cubic Ca6NbO8 in Fm-3m, bands: r2scan by constrained RPA (on r2SCAN's bands without spin) => partially screened Coulomb interaction U of the frontier d bands (cRPA) 3.0 eV, on-site exchange interaction J of the frontier d bands in the constrained random-phase approximation 0.23 eV, U/W (cRPA, frontier d bands) 4.01, ion-to-ion electron-transfer cost over the orbitals' spread due to hopping 3.47
SmCrO3 in Pnma, bands: r2scan by constrained RPA (on r2SCAN's bands without spin) => partially screened Coulomb interaction U of the frontier d bands (cRPA) 3.4 eV, on-site exchange interaction J of the frontier d bands in the constrained random-phase approximation 0.45 eV, U/W (cRPA, frontier d bands) 2.03, ion-to-ion electron-transfer cost over the orbitals' spread due to hopping 2.99